{"compound": "Cs2Th(AsO4)2", "space_group": "I41/amd", "method": "r²SCAN", "in-plane electron effective mass m*ab [m_e]": 0.69, "electron m* (∥ c) [m_e]": 0.43}